First-principles data

According to PET-MAD-S 1.6 (machine-learned potential), AgCuSn (001) [I4/mmm] (12.8 Å slab) has a surface energy of 0.55 J m⁻².
According to r²SCAN, rhombohedral bismuth (11-20) (4.6 Å slab) has a work function Φ of 4.12 eV. In the lab, Bi (R-3m) shows a work function of 4.25 eV (photoelectric).
At the PBE+D3(BJ) level, Sb substituting for Te in trigonal Te [P3121] (11.1% Sb) (remark: doubtful) shows an average nearest-neighbor distance at the 2-coordinate dopant site of 3.010 Å.
At the RPBE+D3 level, Al2NP (11-20) [P3m1] (3.5 Å slab) shows a calculated band gap Eg of 2.63 eV.
At the PBE level, Ba3SrBi2 (100) [Immm] (5.3 Å slab) shows a valence band maximum below the vacuum level of 2.13 eV.
According to HSE06@PBE, a (010)-cut slab of zirconia (thickness of about 10 Å, with substitution of the outermost O by Se) has a valence band maximum below the vacuum level of 6.97 eV.
According to PBEsol, indium monotelluride (101) [I4/mcm] (5.4 Å slab) has a mean distance to the closest neighbouring atom of 2.875 Å, a vertical distance between the film's topmost and bottommost nuclei of 3.520 Å and a minimum interatomic distance of 2.789 Å.
At the PBEsol level, a (101) film of BaMn2P2 (about 11 Å thick, with Sb for the outermost P) shows a D(E) averaged from about 0.2 eV below to about 0.2 eV above EF of 0.680 states/eV per atom, a degree of spin polarisation around EF of -29.68 % and a largest local magnetic moment (spin contribution) of 2.722 μB.
At the rev-vdW-DF2 level, an atomically thin sheet of α-molybdenum trioxide (layer count 1) shows a harmonic mean of the directional hole effective masses of 1.201 m_0.
At the PBE level, Pb4Te3S [Pm-3m] (remark: doubtful: it includes the strain energy of another functional's geometry) shows a formation energy referenced to the Fm-3m phases of PbTe and PbS of 57.51 meV/atom.
At the LDA level, an atomically thin sheet of 1T-TiSSe (layer count 1) shows a cleavage energy of 0.37 J m⁻².
At the PBEsol level, neutral As_i in ScInAlAs3 [P3m1] (24-site supercell) shows a D(E) averaged from about 0.4 eV below to about 0.4 eV above EF of 0.249 states/eV per atom.
According to MACE-MPA-0+D3(BJ) (machine-learned potential), a neutral O vacancy (next to 2 Mg and 4 Zn) in Mg3Zn2O5 [C2/m] (30-atom cell, from the pure elements) has a defect formation enthalpy ΔHf of 5.52 eV.
According to r²SCAN, In3NP2 (11-20) [P3m1] (5.9 Å slab) has a surface energy of 0.68 J m⁻².
At the PBEsol level, Sn_Ga in YGaAlN3 [Cc] (doped with 25% tin) shows a calculated largest Eg near the Fermi energy of 2.154 eV and a calculated highest occupied to lowest unoccupied eigenvalue gap of 0.000 eV.
At the PBE level, Al2PAs (11-20) [R3m] (9.9 Å slab) shows a valence band maximum below the vacuum level of 5.48 eV.
At the rSCAN level, HfZrTiN3 [P3m1] shows a D(E) averaged from about 0.4 eV below to about 0.4 eV above EF of 0.342 states/eV per atom.
At the SevenNet-l3i5 (machine-learned potential) level, YSc2N3 (110) [I4/mmm] (6.9 Å slab) shows a surface energy of 0.90 J m⁻².
According to PBEsol, SrAgSeF (100) [P4/nmm] (6.3 Å slab) (remark: doubtful: it includes the strain energy of another functional's geometry) has a surface energy of 0.71 J m⁻².
According to PBE, neutral V_Nb in Ta3NbC4 [P-6m2] (32-atom cell, chemical potentials of the pure elements) has a defect formation enthalpy ΔHf of 4.18 eV.
According to LDA, rock-salt yttrium nitride has a bulk modulus B0 of 181 GPa.
At the PBE level, neutral Ta_i in Na2TaNbO6 [R3] (40-atom cell, chemical potentials of the pure elements) shows a defect formation enthalpy ΔHf of 3.18 eV.
At the r²SCAN level, LaLuSc2Al4O12 [C2/m] (remark: doubtful: it includes the strain energy of another functional's geometry) shows a formation energy referenced to the P-3m1 phases of LaScAl2O6 and LuScAl2O6 of -8.384 meV/atom.
At the r²SCAN level, cadmium metavanadate (010) [C2/m] (3.6 Å slab) shows a valence band maximum below the vacuum level of 7.62 eV.